Computed values

We ran LDA on r²SCAN+rVV10 geometries on N substituting for O at the 180° domain wall on (213̄0) in wurtzite ZnO (an IDB* with a kink every 2½ cells, whose step moves those kinks, charge -1, one defect per 89 Å² of wall) (remark: not checked against measurements; uncorrected for its images' field, which can attract the wall) and found that its domain-wall step barrier through the defect, easier direction is 0.451 eV, its Ea for the wall step through the defect, harder direction is 0.453 eV, its overall DW propagation barrier across the defect site (easier direction) is 0.663 eV and its overall activation energy for the domain wall to cross the defect, harder direction is 0.683 eV.

We ran r²SCAN+rVV10 on P42/nmc-phase ZrO₂ whose cation sites are 12.5% Gd and whose O sites are 3.12% vacant, the vacancies compensating the dopant (clamped to the polar phase's (111) plane at -2% biaxial strain, in its own lowest orientation, one quasi-random Zr28Gd4O62 cell) (remark: this method missed its lab check) and found that its energy relative to the antipolar Pbca film is -49.9 meV per formula unit.

We ran r²SCAN on HSE06 geometries on the complex formed by a vanadium substitutional on Si and a missing Si atom in 4H-SiC (4H polytype, charge -1, spin 1, on the hexagonal site of Si and the quasi-cubic site of Si, about Cs symmetry) (remark: such values missed their lab check; not corrected for spin contamination) and found that its ZFS parameter D (spin-spin only) is 2110 MHz and its magnitude of the zero-field splitting parameter E (spin-spin contribution only) is 183 MHz.

We ran PBEsol (partly with r²SCAN force constants) + T-matrix and Boltzmann transport on a Sc substitutional on Al (Sc_Al) in sapphire (Al₂O₃) (charge -1, 1 unpaired electron, no free-carrier scattering, 1e20 defects/cm³, averaged over directions) (remark: the same calculation in r2SCAN missed its lab check on dopants that give free carriers; the defect's scattering is probably a little low; leaves out scattering by the defect's spin or reorientation; sensitive to a small gap between the defect's levels) and found that its phonon heat conductivity at a temperature of 200 K is 54.8 W m-1 K-1, its phonon heat conductivity at a temperature of 400 K is 22.4 W m-1 K-1 and its phonon heat conductivity at a temperature of 600 K is 14.8 W m-1 K-1.

We ran LAK on r²SCAN geometries on a Ga atom (neighbours O at 1.82, 1.83 and 1.94 Å; H at 1.60 Å; nearest metal Zn at 2.79 Å; 1.6 Å from the defect) at an O vacancy holding two H (charge 0; as two H on metals; the missing O was bonded to 2 Ga and 2 Zn; nearest metals Ga at 2.2 Å, Ga at 2.4 Å, Zn at 2.5 Å, Zn at 2.6 Å and Ga at 3.6 Å) in a-Ga-Zn-O (cation ratio Ga:Zn = 2:1) (remark: such values missed their lab check; a learned potential made the glass) and found that its ⁷¹Ga quadrupole coupling C_Q (eQV_zz/h) is 26.1 MHz and its quadrupolar asymmetry parameter ηQ is 0.45.

We ran PBEsol on HSE06 geometries on an O vacancy (charge +2; 0.8 Å into the β-Ga2O3 from the interface; nearest its centre are O at 1.9 Å, Ga at 2.2 Å and Ga at 2.3 Å) in a stack of a-Al₂O₃ on (2̄01)-oriented β-Ga₂O₃ (remark: atoms' shifts narrowly missed their lab check; one small model of the interface; the glass has partly ordered; includes a wider rearrangement of the stack) and found that its defect-induced initial-state O 1s CLS of a single atom at 1.9 Å from the centre of the defect is 0.65 eV, its defect-induced initial-state Ga 2p CLS of a single atom at 2.2 Å from the centre of the defect is 0.90 eV, its defect-induced initial-state Ga 2p CLS of a single atom at 2.3 Å from the centre of the defect is 0.47 eV, its defect-induced initial-state Ga 2p CLS of a single atom at 2.4 Å from the centre of the defect is 0.74 eV, its defect-induced initial-state O 1s CLS of a single atom at 2.6 Å from the centre of the defect is 0.77 eV and its initial-state contribution to the defect-induced O 1s binding-energy shift ΔEB of an individual atom 2.8 Å from the defect center (algebraically lower of 2 distinct shifts at that distance) is 0.59 eV.

We ran ωB97M-V/C-PCM//B3LYP-D4 with no outer waters and a literature proton hydration energy on the conversion of [Sn(C₂H₆O₇P₂)(H₂O)₃] to [Sn(C₂H₆O₇P₂)(OH)(H₂O)]⁻ in water by H⁺ dissociation coupled with H₂O elimination (ligand, in any protonation state: 1-hydroxyethane-1,1-diphosphonate) (remark: the same calculation in ωB97M-V/SMD missed its lab check) and found that its ionisation constant pKa at 25 °C is -0.8.

When the transition state of the gas-phase protolysis Ir(acac)(cod) + HCOOH → Ir(HCOO)(cod) + Hacac (singlet path; Hacac: acetylacetone (enol), acac: acetylacetonate, cod: 1,5-cyclooctadiene) is calculated with ωB97X-D3(BJ), the Ir···O separation in the bond undergoing cleavage is 2.09 Å, the MBO of the breaking Ir–O bond is 0.40, the H···O separation in the bond undergoing cleavage is 1.16 Å, the MBO of the breaking H–O bond is 0.60, the incipient Ir–O bond distance is 2.11 Å and the MBO(Ir···O) for the bond being formed is 0.34.

We ran HSE06 on r²SCAN geometries on an In atom (neighbours O at 2.09, 2.17, 2.25, 2.26 and 2.50 Å; nearest metal Zn at 3.22 Å; 2.15 Å from the defect) with the most spin in its sphere at an O vacancy with one H 4.1 Å away (charge 0; as H on metal; the missing O was bonded to 2 In, 1 Ga and 1 Zn; the metals nearest to the vacant site are In at 1.9 Å, In at 2.1 Å, Zn at 2.2 Å, Ga at 3.3 Å and Ga at 3.4 Å) in amorphous form of InGaZnO₄ (remark: not checked against measurements; a learned potential made the glass; it may ionize in a larger cell; this method's Ga and In couplings were 30 to 70% too small in two measured radicals; the isotropic part lacks core polarization; this form is never the stable one in HSE06) and found that its ¹¹⁵In hyperfine tensor average (Axx + Ayy + Azz)/3 is 3836 MHz, its ¹¹⁵In A-tensor principal value (smallest by absolute value) is 3752 MHz, its ¹¹⁵In A-tensor principal value (middle by absolute value) is 3753 MHz and its ¹¹⁵In HFCC (largest-magnitude principal component) is 4004 MHz.

When a C atom (in C8H20N2Si; bonded to 3 H and C; one of 6 alike) of reacted SiH2(NHtBu)2 (split into C8H20N2Si (on Ir) and 2 × H (on Ir)) on bare Ir(111) (coverage 0.63 per nm²) is calculated with r²SCAN ΔSCF on r²SCAN+rVV10 geometries (remark: not checked against measurements; other products may be lower), the initial-state part of the C 1s shift (relative to C bonded to 3 H and C in gaseous SiH2(NHtBu)2, after adding the adsorbate-free surface's work function) is 1.32 eV.

We ran DFT-PBEsol on a single P adatom on Ag(100) (remark: the same calculation in r2SCAN+rVV10 missed its lab check on barriers) and found that its adatom migration barrier for hopping in the most favourable direction is 1.090 eV.

We ran hybrid DFT (HSE06) on the complex formed by a Cd substitutional on Ga and a Zn substitutional on Ga (Cd_Ga–Zn_Ga) in zinc-blende GaP (F4̄3m) (charge -1, spin 1/2, about Cs symmetry, nucleus: P with 4 Ga at 2.36 to 2.37 Å, 7.55 Å from the atom with the most spin) (remark: the isotropic part lacks core polarization) and found that its isotropic ³¹P hyperfine coupling constant is 12.5 MHz and its ³¹P anisotropic hyperfine coupling constant b (A∥ = a + 2b) is 11.1 MHz.

When SiHMe3 adsorbed on bare monoclinic HfO2(001) (coverage 0.95 per nm², reacted: split into SiC3H9 (on Hf and O) and H (on Hf), 1 Si-H bond opened) is calculated with RPBE-D3//r²SCAN+rVV10 (remark: not checked against measurements; the surface is metastable, as it has a lower form; other products may be lower), the reactive chemisorption energy, gas-phase reference (negative = exothermic) is -1.66 eV.

We ran r²SCAN+rVV10//rev-vdW-DF2 on MeCp-precovered Ru(0001) (1.9 ligands/nm²) with adsorbed CH₃OH (1.59 nm² cell) (remark: the same calculation in rev-vdW-DF2 missed its lab check on clean surfaces; the clean surface's cell may differ in width) and found that its adsorption energy difference from the bare surface (positive if weaker) is 0.20 eV.

We ran hybrid DFT (HSE06) on an O vacancy near the interface of orthorhombic HfO2(100) on amorphous SiO2 (0.4 Å into the orthorhombic HfO2 from interface 2, at a site bonded to 2 Hf) (remark: one site in one model; a metastable level; this method missed its lab check) and found that its ε(+1/0) − E_VBM, a-SiO₂ is 5.00 eV, its energy from the +1/0 transition level up to the amorphous SiO₂ CBM is 2.47 eV, its Fermi energy, from the orthorhombic HfO₂ VBM, at which charge states 0 and -1 are equally stable is 5.42 eV, its (0/-1) thermodynamic charge transition level referenced to the conduction-band minimum of orthorhombic HfO₂, positive downward is 0.61 eV, its ε(0/-1) − E_VBM, a-SiO₂ is 5.84 eV and its energy from the 0/-1 transition level up to the amorphous SiO₂ CBM is 1.63 eV.

When an orthorhombic (Pca2_1) ZrO₂(001) ferroelectric capacitor with Ti-terminated TiN(111) electrodes at zero bias (8 cation planes thick, rock-salt TiN strained to fit the film, abrupt single-domain model, polarization counted from cubic fluorite, with 1 O added for each outermost cation at its top interface, polarized away from the top interface) is calculated with r²SCAN+rVV10 (remark: not checked against measurements), the out-of-plane internal field E_int in the film (positive if parallel to the polarization) is -4.3 MV/cm.

When the gas-phase dissociative electron attachment e⁻ + AlMe2(OCH2CF3) → AlMe2⁻ + OCH2CF3 is calculated with CCSD(T)//ωB97X-D3(BJ) (remark: not checked against measurements), the thermodynamic threshold energy at 0 K is 4.31 eV.

We ran r²SCAN with HSE06 band edges on Cu in an interstitial position (Cuᵢ) in Ga₃AlP₄ (P4̄3m) (an ordered alloy) (remark: a lower state may be missing; less sure for a partly filled d or f shell; may be too deep; only probably shallow) and found that its (+/0) thermodynamic transition level above the valence band edge is 2.17 eV and its (+/0) thermodynamic transition level below the conduction band edge is 0.12 eV.

We ran ωB97M-V/SMD//B3LYP-D4 with no outer waters on the ligand substitution [Ir(H₂O)₆]³⁺ + SO₄²⁻ → [Ir(SO₄)(H₂O)₅]⁺ + H₂O in water (ligand, in any protonation state: sulfate) (remark: this method missed its lab check; the method's mean absolute error on like measurements is 9.3 log units) and found that its log10 of the stability constant at 25 °C is 19.0 and its standard molar Gibbs energy of reaction at 25 °C is -108.2 kJ/mol.

We ran r²SCAN+rVV10 on rescaled r²SCAN geometries on one Br atom captured by the Al monovacancy in Ni₃Al (Pm3̄m) (remark: not checked against measurements; run without spin, though r2SCAN would give the crystal moments; the small cell strains the interstitial, raising its energy) and found that its log₁₀ cv for 50% Br trapping at 100 °C (cv in vacancies per host atom) is -76.0, its log₁₀ cv for 50% Br trapping at 400 °C (cv in vacancies per host atom) is -42.7 and its log₁₀ cv for 50% Br trapping at 800 °C (cv in vacancies per host atom) is -27.3.

We ran HSE06+D3(BJ) on V_Se near the a-Al₂O₃/1L-WSe₂ interface (1.6 Å into the monolayer WSe2 from interface 1, at a site bonded to 3 W) (remark: one site in one model; includes a wider rearrangement of the stack; this method missed its lab check) and found that its ε(0/-1) − E_VBM (monolayer WSe₂) is 1.23 eV, its depth of the (0/-1) trap level below the conduction band edge of monolayer WSe₂ is 0.52 eV, its ε(0/-1) − E_VBM, a-Al₂O₃ is 3.66 eV and its energy from the 0/-1 transition level up to the amorphous Al₂O₃ CBM is 1.78 eV.

We ran ωB97M-V/SMD//B3LYP-D4 on the wet-etch step in which aqueous F⁻ together with NH₄⁺ breaks the Si-Ge bond of SiH(GeH₃)₂-GeH₃ (cluster model for SiGe) (3 further explicit waters, etchant at 1 mol/L, its parts already together, associative path) (remark: this method missed its lab check; no saddle was found, so a constrained structure stands in for it) and found that its Gibbs energy of the Si–Ge cleavage transition state (TS2) at 25 °C measured from the reactants at infinite separation is 84.1 kJ/mol.

We ran DFT (r2SCAN) on the complex formed by a Zr substitutional on Al and H in an interstitial position (Zr_Al–Hᵢ) in 2H-AlN (charge -1, Cs symmetry, local vibrational mode: the 3rd highest of 3) and found that its fraction of the mode's kinetic energy localized on the defect's H atom is 0.95 and its tilt of the defect H atom's oscillation direction away from the c-axis is 12 °.

When a Si atom (bonded to 2 Si at 2.35 Å and 1 Ge at 2.55 Å; 2.0 Å from the defect's centre; 7.9 Å into the Si0.75Ge0.25 from the interface) at a Si vacancy (charge 0; 8.9 Å into the Si0.75Ge0.25 from the interface) in a stack of SiO₂/Si₀.₇₅Ge₀.₂₅(001) system with the in-plane lattice parameter fixed to that of Si is calculated with PBEsol ΔSCF on HSE06 geometries (remark: atoms' shifts narrowly missed their lab check; one small model of the interface; the alloy is an ordered stand-in; the frozen core made Si's shifts 12% too large in test molecules; not converged with the cell's size), the Si 2p XPS peak shift towards higher binding energy from the mean peak position inside defect-free Si₀.₇₅Ge₀.₂₅ is -0.12 eV and the initial-state contribution to the Si 2p core-level shift relative to the mean line position inside defect-free Si₀.₇₅Ge₀.₂₅ is 0.32 eV.

We ran HISS on Ge dangling bond back-bonded to two Ge and one O near the GeO₂/Ge(001) interface (0.9 Å into the Ge from interface 1, total charge 0, reaction: Ge• + HF → Ge-F + H) (remark: one path at one site in one model; not checked against measurements) and found that its relative energy of the initial state (zero: separated neutral dangling bond and HF gas molecule) is -0.03 eV and its reaction energy referenced to isolated reactants, with the products fully separated is 1.30 eV.

We ran r²SCAN+rVV10 on a single Pd adatom on bare monoclinic ZrO2(-111) and found that its closest O separation at the diffusion saddle point (lowest-barrier hop) is 2.36 Å, its elevation above the unadsorbed surface's outermost atom at the activated state of the easiest hop is 0.96 Å, its net Bader charge at the saddle point of the lowest-energy hopping path is 0.12 e and its absolute value of the Hirshfeld-projected spin moment on the adatom, easiest-hop TS is 0.00 μB.

When a Zn atom (bonded to 4 O at 1.89 to 2.00 Å) in a-Ga-Zn-O (cation ratio Ga:Zn = 1:2) (defect-free, quenched sample 7) is calculated with DFT (r2SCAN) (remark: such values missed their lab check; a learned potential made the glass), the ⁶⁷Zn quadrupolar coupling constant C_Q is -9.4 MHz and the quadrupolar asymmetry parameter ηQ is 0.34.

We ran HSE06 ΔSCF on r²SCAN+rVV10 geometries on a Cl atom (bonded to Si of the surface; one of 3 alike) of reacted NbCl5 (split into Cl2Nb (on Si) and 3 × Cl (on Si)) on bare Si(100), with buckled dimers (p(2×2)) (coverage 0.85 per nm²) (remark: not checked against measurements; other products may be lower) and found that its Cl 2p3/2 binding energy shift with respect to the mean Cl bonded to Nb in the free NbCl₅ molecule (5 atoms) is -2.04 eV.

We ran r²SCAN+rVV10 on a single He atom on free-standing monolayer 1H-MoSe₂ with O substituting one Se in the top layer (in its physisorption well on the upper side) and found that its total magnetization is 0.00 μB.

When the etch step COF2(g) → COF (on 1 N) + F (on 1 Si) (COF2 breaking its C-F bond) on bare β-Si3N4(10-10) (1.32 nm² cell) is calculated with r²SCAN+rVV10 (remark: so low a frequency is only rough), the lower limit of the transition-state imaginary vibrational frequency is 183 1/cm.

When the gas-phase abstraction Nb(N(CH3)2)5 + OH → Nb(CH3NCH2)(N(CH3)2)4 + H2O is calculated with collision theory for hard spheres 5 Å across (remark: not checked against measurements; no saddle was found, and the real rate may be far lower), the log10 k∞ at 100 °C (upper limit, k∞ in cm³ molecule⁻¹ s⁻¹) is -9.3, the log10 k∞ at 200 °C (upper limit, k∞ in cm³ molecule⁻¹ s⁻¹) is -9.2, the log10 k∞ at 300 °C (upper limit, k∞ in cm³ molecule⁻¹ s⁻¹) is -9.2 and the log10 k∞ at 400 °C (upper limit, k∞ in cm³ molecule⁻¹ s⁻¹) is -9.1.

When an In atom (bonded to 5 O; 3.91 Å from the defect) at interstitial H (charge -1; as H on metal; nearest metals Zn at 1.7 Å, Zn at 1.7 Å, In at 3.2 Å, In at 3.2 Å and Zn at 3.5 Å) in amorphous In-Ga-Zn oxide (In:Ga:Zn = 2:1:2) is calculated with DFT (r2SCAN) (remark: such values missed their lab check, which had only other elements; a learned potential made the glass; usually not the lowest form at this charge), the ¹¹⁵In quadrupole coupling C_Q (eQV_zz/h) is 108 MHz and the quadrupolar asymmetry parameter ηQ is 0.56.